{"formula": "pyrochlore Ca2Ta2O7", "xc": "r2SCAN", "temperature coefficient of the conduction band edge at 300 K (fixed lattice) [meV/K]": -0.26, "fixed-lattice zero-point renormalisation of the conduction band edge [meV]": -246, "fixed-lattice ΔE_CBM(300 K) [meV]": -285}
{"formula": "MgCd3Te4", "sg": "Amm2", "xc": "r2SCAN", "temperature coefficient of the conduction band edge at 300 K (fixed lattice) [meV/K]": -0.18, "fixed-lattice zero-point renormalisation of the conduction band edge [meV]": -18, "fixed-lattice ΔE_CBM(300 K) [meV]": -64}
{"formula": "beta-Y2Si2O7", "sg": "C2/m", "xc": "r2SCAN", "temperature coefficient of the conduction band edge at 300 K (fixed lattice) [meV/K]": -0.32, "fixed-lattice zero-point renormalisation of the conduction band edge [meV]": -212, "fixed-lattice ΔE_CBM(300 K) [meV]": -262}
{"formula": "ZrS3", "sg": "P21/m", "xc": "r2SCAN", "temperature coefficient of the conduction band edge at 300 K (fixed lattice) [meV/K]": 0.00, "fixed-lattice zero-point renormalisation of the conduction band edge [meV]": -18, "fixed-lattice ΔE_CBM(300 K) [meV]": -16}
{"formula": "ordered CaSe0.5S0.5", "sg": "R-3m", "xc": "r2SCAN", "VBM shift per unit temperature at 300 K excluding lattice expansion [meV/K]": 0.23, "zero-point renormalization of the valence band maximum at fixed lattice parameters [meV]": 78, "fixed-lattice ΔE_VBM(300 K) [meV]": 120}
{"formula": "IrSb2", "sg": "P21/c", "xc": "r2SCAN", "VBM shift per unit temperature at 300 K excluding lattice expansion [meV/K]": 0.17, "zero-point renormalization of the valence band maximum at fixed lattice parameters [meV]": 24, "fixed-lattice ΔE_VBM(300 K) [meV]": 60}
{"formula": "double perovskite Ba2YSbO6", "sg": "Fm-3m", "xc": "r2SCAN", "temperature coefficient of the conduction band edge at 300 K (fixed lattice) [meV/K]": -0.77, "fixed-lattice zero-point renormalisation of the conduction band edge [meV]": -287, "fixed-lattice ΔE_CBM(300 K) [meV]": -435}
{"formula": "CaIn2P2", "sg": "P63/mmc", "xc": "r2SCAN", "VBM shift per unit temperature at 300 K excluding lattice expansion [meV/K]": -0.03, "zero-point renormalization of the valence band maximum at fixed lattice parameters [meV]": 12, "fixed-lattice ΔE_VBM(300 K) [meV]": 4}
{"formula": "clinopyroxene MgGeO3", "sg": "C2/c", "xc": "r2SCAN", "temperature coefficient of the conduction band edge at 300 K (fixed lattice) [meV/K]": -0.31, "fixed-lattice zero-point renormalisation of the conduction band edge [meV]": -203, "fixed-lattice ΔE_CBM(300 K) [meV]": -250}
{"formula": "SrS3", "sg": "P-421m", "xc": "r2SCAN", "temperature coefficient of the conduction band edge at 300 K (fixed lattice) [meV/K]": -0.47, "fixed-lattice zero-point renormalisation of the conduction band edge [meV]": -105, "fixed-lattice ΔE_CBM(300 K) [meV]": -198}
{"formula": "chalcopyrite BeSnP2", "xc": "r2SCAN", "temperature coefficient of the conduction band edge at 300 K (fixed lattice) [meV/K]": -0.17, "fixed-lattice zero-point renormalisation of the conduction band edge [meV]": -44, "fixed-lattice ΔE_CBM(300 K) [meV]": -75}
{"formula": "Ag2ZnSnS4", "sg": "I-4", "xc": "r2SCAN", "temperature coefficient of the conduction band edge at 300 K (fixed lattice) [meV/K]": -0.15, "fixed-lattice zero-point renormalisation of the conduction band edge [meV]": -36, "fixed-lattice ΔE_CBM(300 K) [meV]": -64}
{"formula": "ordered Cd0.875Zn0.125Te", "sg": "F-43m", "xc": "r2SCAN", "temperature coefficient of the conduction band edge at 300 K (fixed lattice) [meV/K]": -0.12, "fixed-lattice zero-point renormalisation of the conduction band edge [meV]": -16, "fixed-lattice ΔE_CBM(300 K) [meV]": -46}
{"formula": "bulk Janus 3R-MoSeS", "xc": "r2SCAN", "VBM shift per unit temperature at 300 K excluding lattice expansion [meV/K]": 0.01, "zero-point renormalization of the valence band maximum at fixed lattice parameters [meV]": 4, "fixed-lattice ΔE_VBM(300 K) [meV]": 6}
{"formula": "ordered In0.5Al0.5Sb", "sg": "P-4m2", "xc": "r2SCAN", "VBM shift per unit temperature at 300 K excluding lattice expansion [meV/K]": 0.15, "zero-point renormalization of the valence band maximum at fixed lattice parameters [meV]": 15, "fixed-lattice ΔE_VBM(300 K) [meV]": 50}
{"formula": "BaGeO3", "sg": "P212121", "xc": "r2SCAN", "temperature coefficient of the conduction band edge at 300 K (fixed lattice) [meV/K]": -0.52, "fixed-lattice zero-point renormalisation of the conduction band edge [meV]": -198, "fixed-lattice ΔE_CBM(300 K) [meV]": -296}